Computed values

Compound, Space group, Case, Functional, Remark, Result
YAG (Y3Al5O12), "Ia-3d, cubic", Ru interstitial, DD-RSH-CAM, a lower state may be missing; a further charge may be stable; this method missed its lab check, lowest stable defect charge state 0.00 e
the gas-phase reaction BMe(OH)2 → B(OH)2 + Me, -, -, ωB97M(2)//PBE0-D3(BJ), not checked against measurements, bond dissociation enthalpy (BDE) at 298 K 445.0 kJ/mol
amorphous In-Ga-Zn oxide (In:Ga:Zn = 1:3:2), -, "O atom (bonded to 1 In and 2 Ga at 1.85 to 2.28 Å), defect-free, quenched sample 4", LAK on r2SCAN geometries, such values missed their lab check; a learned potential made the glass, ¹⁷O C_Q 4.74 MHz
Ti(NH2)Cl(ads) → Ti(NH)Cl(ads) + H(ads) on TiN(100) with mixed N/Ti termination, -, -, RPBE//rev-vdW-DF2, "the barrier may be too low, as DFT didn't follow the whole path", E_a from the adsorbed reactant 0.83 eV
orthorhombic N2 O1 Si2, "Cmc2_1, orthorhombic", "N vacancy defect, minimum-energy configuration at every charge state", HSE, the same atoms are lower as another defect; the supercell may bias an open shell's anisotropy; not checked against measurements, "minimum principal component of the elastic dipole tensor for q = 0 (positive = expansive) -14.5 eV; intermediate eigenvalue of the elastic dipole tensor in charge state 0 (positive for lattice expansion) -0.3 eV; highest principal component of the elastic dipole tensor, P_max (charge state 0, positive for expansion of the host) 3.5 eV"
surface reaction between Al(CH3)3Cl* and MoOCl2* giving Al(CH3)2Cl* and MoO(CH3)Cl2* on molybdenum (110), -, -, r2SCAN+rVV10//rev-vdW-DF2, this method puts whole depositions too far uphill; a pose with a barely broken bond is lower; a bond is so stretched that an adsorbate may be little more than its pieces, reaction energy with each species adsorbed separately -1.01 eV
"amorphous Si3N4 film surface with NH2 and NH site densities of 4.3 and 4.3 nm⁻², respectively", -, "reaction [C5H7O2]* + Ru(PhEt)(Et-chd) → [C5H7O2]Ru(PhEt)* + Et-chd (Ru(PhEt)(Et-chd) = (1-ethyl-1,4-cyclohexadiene)(ethylbenzene)ruthenium) at a full inhibitor layer of acetylacetone (enol) (bound by Hacac + NH2* → C5H7O2* + NH3; 3.4 per nm²), less one molecule per cell,, 1.16 nm² supercell, gas pressure 10 Pa", transition-state theory on optB88-vdW//r2SCAN+rVV10, not checked against measurements; its edge-sharing tetrahedra may be unusually reactive; no saddle was found; one patch of a glass that a learned potential made; the products lie above the transition state; the slab has a lower form; with estimated vibrations, "base-10 logarithm of the per-site net rate in s⁻¹ at 150 °C, assuming no competing reactions -19.3; base-10 logarithm of the per-site net rate in s⁻¹ at 250 °C, assuming no competing reactions -14.7; base-10 logarithm of the per-site net rate in s⁻¹ at 350 °C, assuming no competing reactions -11.6"
alpha-Al2O3, "R-3c, rhombohedral", "C at the O position neighboring C at the O position, charge -2, atom: C with 4 Al at 1.86 to 2.20 Å and 1 C at 1.90 Å, part of the defect", PBEsol ΔSCF on r2SCAN geometries, "such values missed their lab check; less sure, as charge may have moved towards the hole", C 1s binding energy minus that of carbon substituting for aluminum in charge state +1 -11.34 eV
intermediate structure of antiparallel bilayer HfS2 halfway between its AbC-AcB and AbC-BaC states, -, "1 GPa out-of-plane compression, bottom-to-top site notation, anions capitalized", r2SCAN+rVV10, not checked against measurements, enthalpy relative to the AbC AcB stacking configuration 17.42 meV per unit cell; spacing of the atomic planes bounding the van der Waals gap 3.035 Å
an adlayer of atomic F on Si-terminated Mo5Si3(110), -, 1.01 nm² cell, rev-vdW-DF2, not checked against measurements; the surface itself rearranges; at best metastable in rev-vdW-DF2, "adlayer formation energy per adsorbate at 15.9/nm², with gas-phase F2 as the reference state -3.54 eV"
displacement of 2 H2O from [Pd(H2O)4]²⁺(aq) by C3H2O4²⁻(aq) to form [Pd(C3H2O4)(H2O)2](aq), -, "ligand, in any protonation state: malonate", DLPNO-CCSD(T)/CBS//B3LYP-D4 plus ωB97M-V/SMD solvation with no outer waters, the same calculation in ωB97M-V/SMD missed its lab check; the method's mean absolute error on like measurements is 9.5 log units, base-10 logarithm of the binding constant K at 25 °C 28.5
gaseous TiEtCl2, -, name: dichloro(ethyl)titanium, ωB97M-V//ωB97X-D3(BJ), -, Ti 3d weight in the excess-electron MO of the rearranged anion 90 %; Cl 3p weight in the excess-electron MO of the rearranged anion 4 %; part of the additional electron's orbital in the structurally rearranged anion not attributable to the isolated atoms' occupied shells 5 %; r_rms of the excess-electron orbital (rearranged anion) 1.1 Å
planar-constrained hexagonal h-Zn0.67Mg0.33O doped with Ga on 12.5% of cation sites and charge-balanced by 6.25% cation vacancies, -, "relaxed lattice parameters and positions (zero stress), one Zn23Mg16Ga6O48 SQS, no configurational averaging", r²SCAN, not checked against measurements, relative energy with respect to the wurtzite phase 12.7 meV per formula unit
Ga vacancy (V_Ga) near the interface of an a-Al2O3 film on a-InGa3Zn2O8, -, 2.2 Å from interface 1 on the amorphous InGa3Zn2O8 side, TASK, one site in one model; a metastable level in HSE06; the glass itself may hold the carrier; the defect moves or rebonds away from this site; the same calculation in HSE06 missed its lab check, "ε(-2/-3) − E_VBM, a-InGa3Zn2O8 0.34 eV"
the gas-phase dissociation Pt(acac) → Pt + acac, -, acac: acetylacetonato, ωB97M-V//ωB97X-D3(BJ), not checked against measurements; a ground state's spin is unsure, BDE(0 K) 2.80 eV
gaseous HfCl2(OtBu)⁺, -, "singlet, cation of: (tert-butoxo)dichlorohafnium", ωB97X-D3(BJ), -, zero-point vibrational energy 3.507 eV
"bare ruthenium(0001) versus amorphous HfO2, OH coverage 6.7 nm⁻²", -, "initial uptake of bis(ethylcyclopentadienyl)ruthenium after the inhibitor acetic acid (100 Pa; a layer with a one-molecule gap in each cell wherever it stays), P_prec = 10 Pa", transition-state theory on rev-vdW-DF2//r2SCAN+rVV10 (no better than guessing on published processes), "this method missed its lab check on sticking probabilities; first steps on ideal surfaces, not a film's selectivity; one patch of a glass that a learned potential made; this approach missed its lab check on selectivity; uptake on HfO2 is rough; uptake on Ru(0001) is rough", log10 of the Ru(0001)/HfO2 uptake rate ratio at 150 °C 18.3; log10 of the Ru(0001)/HfO2 uptake rate ratio at 250 °C 14.6; log10 of the Ru(0001)/HfO2 uptake rate ratio at 350 °C 12.4
4H-SiC, "P6_3mc, hexagonal", "H interstitial neighboring antisite Si on the C sublattice, 4H polytype, charge -1, Cs symmetry, local vibrational mode: the highest of 3, mainly a stretch of Si-H", r²SCAN, -, KE(defect H)/KE(mode) 0.98; angle between the c axis and the displacement of the defect H atom 72 deg
a-InGaZnO (In:Ga:Zn = 3:2:1), -, "O atom (bonded to 1 In, 1 Ga and 1 Zn; 3.63 Å from the defect) at an O vacancy holding one H (charge -1; as H on metal; the missing O was bonded to 2 In and 1 Zn; nearest metals In at 2.0 Å, Zn at 2.3 Å, In at 2.5 Å, Ga at 2.8 Å and Ga at 3.4 Å)", r²SCAN, "such values missed their lab check; a learned potential made the glass; it may ionize in a larger cell; metals trap two of the electrons, and in HSE06 such forms are almost never as stable as charge +1; the sign means little, as η is near 1", ¹⁷O C_Q 3.48 MHz; EFG tensor asymmetry 0.92
W((CH3)3CN)2 adsorbed on W(110), -, -, rev-vdW-DF2, -, shortest adsorbate-surface W-W bond length 2.58 Å; nearest-neighbour N_ads–W_surf distance 1.99 Å; longest intra-adsorbate C-C bond length 1.54 Å; W–N bond length in the adsorbate 2.00 Å; C–N bond length in the adsorbate 1.47 Å
Ni(dmap) adsorbed on Ni/Si-terminated NiSi(111), -, dmap: 1-dimethylamino-2-propoxide, rev-vdW-DF2, this method missed its lab check, "formation energy referenced to solid Ni and gas-phase CH4, H2O, NH3 and H2 1.55 eV"
bare Al(111), -, "band of the antisymmetric Hf-Cl stretch of Cl bonded to Hf (2 modes per cell) at the reacting site after the step HfCl4 → HfCl3* + Cl*, 1.1 nm² cell", r2SCAN+rVV10, such values missed their lab check in r2SCAN+rVV10; the product may have lower forms, ν̃_harm of the band's lowest-wavenumber component 357 cm^-1; ν̃_harm of the band's highest-wavenumber component 361 cm^-1
gas-phase dissociative electron attachment e⁻ + MnCpF → MnF⁻ + Cp, -, -, r2SCAN-D4//ωB97X-D3(BJ), not checked against measurements, thermodynamic threshold energy at 0 K 2.15 eV
amorphous In-Ga-Zn oxide (In:Ga:Zn = 2:1:2), -, "Zn atom (neighbours O at 1.91, 1.96, 2.11 and 2.13 Å; H at 1.68 Å; nearest metal Ga at 2.89 Å; 1.68 Å from the defect) at interstitial H (charge 0; as H on metal; nearest metals Zn at 1.7 Å, Ga at 2.0 Å, In at 2.9 Å, In at 3.0 Å and Ga at 3.2 Å)", LAK on r2SCAN geometries, a learned potential made the glass; the structure isn't a minimum in HSE06; the isotropic part lacks core polarization; this form is never the stable one in HSE06, isotropic part of the ⁶⁷Zn hyperfine interaction -11.6 MHz; ⁶⁷Zn hyperfine tensor eigenvalue closest to zero 10.4 MHz; principal ⁶⁷Zn HFCC (middle in magnitude) -14.9 MHz; largest-magnitude principal value of the ⁶⁷Zn hyperfine tensor -30.4 MHz
cubic C, "Fd-3m, cubic", "90° Shockley partial, Burgers vector 1/6⟨112⟩, line along ⟨110⟩, glide plane (111), core structure: glide set, with the double-period reconstruction, dipole array with cores 12 Å apart", r²SCAN, not checked against measurements, dislocation core energy per unit length (core radius r_c = b) 0.586 eV/Å; E_core + E_el + E_SF per unit length of dislocation 1.998 eV/Å; prelogarithmic energy factor 0.618 eV/Å; dislocation excess volume per unit length 1.1 Å³/Å
gaseous GeHF2Cl, -, name: chlorodifluorogermane, r2SCAN-D4//ωB97X-D3(BJ), this method's mean absolute error is over its lab check's limit, vertical ionization energy 12.35 eV
CoF* → Co* + F* on Co(0001), -, -, harmonic transition-state theory on rev-vdW-DF2, this method missed its lab check on barriers, "log10 of the forward rate constant in s⁻¹ at 200 °C 5.2; log10 of the forward rate constant in s⁻¹ at 300 °C 6.4; log10 of the forward rate constant in s⁻¹ at 400 °C 7.3; log10 of the site-normalized backward rate constant in s⁻¹ at unit coverages, 300 °C 10.0"
Cu2O(100) with 5.6 bridging OH per nm² (a model of copper's native oxide), -, "dicarbonyl(cyclopentadienyl)(ethyl)ruthenium adsorbed, 1.43 nm² cell", rev-vdW-DF2//r2SCAN+rVV10, not checked against measurements, molecular adsorption energy (negative if bound) -0.65 eV
amorphous SiO2 with 4.1 OH/nm², -, "reaction [C4H11O2Si]* + Mo(CO)6 → [C4H11O2Si]Mo(CO)5* + CO at a full inhibitor layer of butyltrihydroxysilane (bound by Si(nBu)(OH)3 + H* → SiC4H11O2* + H2O; 2.8 per nm²), less one molecule per cell,, 1.45 nm² surface unit cell", optB88-vdW//r2SCAN+rVV10, not checked against measurements; one patch of a glass that a learned potential made; the slab has a lower form, energy of the transition state with respect to the separated reactants 0.34 eV; E_a from the adsorbed state 1.39 eV; ΔE_rxn (separated reactants → adsorbed products) -0.02 eV; energy of the separated products relative to the separated reactants -0.01 eV
"acac loss from adsorbed AlH(acac), giving AlH* + acac*, on Cu(111)", -, acac: acetylacetonate, optB88-vdW//rev-vdW-DF2, this method puts whole depositions too far uphill, reaction energy with each species adsorbed separately 2.04 eV
CuCl2 (001) surface, -, "reaction Cu(OCH3)* + Cl* → Cu vacancy + CuCl(OCH3)(g) at a top Cu atom (originally bonded to 4 Cl), surface unit cell of 1.67 nm²", r2SCAN+rVV10, not checked against measurements; a lower magnetic state may exist, etch product desorption energy 3.83 eV
Ge(100)-(2×1) with the dangling bond of every dimer atom saturated by one H, -, "Cl atom (in ClMoO2; bonded to Mo) of the adsorbed product of the step Ge-H* + MoO2Cl2 → Ge-MoO2Cl* + HCl, θ = 0.78 nm⁻²", PBEsol ΔSCF on r2SCAN+rVV10 geometries, "not checked against measurements; the product may have lower forms; less sure, as electrons probably drifted into a level that the hole pulls down", Cl 2p3/2 XPS chemical shift referenced to the Cl atom bonded to Mo in the free MoO2Cl2 molecule -2.80 eV